Computed values

Compound	Space group	Case	Method	Bulk elastic modulus [GPa]	observed
TaPt2Al5	I4/mmm	-	r2SCAN	149	-
intermetallic WZnAl$_{2}$	I4/mmm, no. 139	-	PET-OMAD-S (machine-learned potential)	146	-
intermetallic Co$_{2}$Ni$_{7}$	P$\bar{3}$1m, no. 162	-	EAM (force field)	179	-
MgSc2GeO6	R3	on the lattice of MgSc2HfO6	r2SCAN	115	-
Ni	-	-	r2SCAN	220	bulk modulus = 188 GPa (fcc, 0 K)
BaPdPb3	I4mm	-	r2SCAN	51	-
HgAl4As4S	R3m	-	PET-OMAD-S (machine-learned potential)	66	-
YInOTe$_{2}$	P4/nmm, no. 129	-	r2SCAN	39	-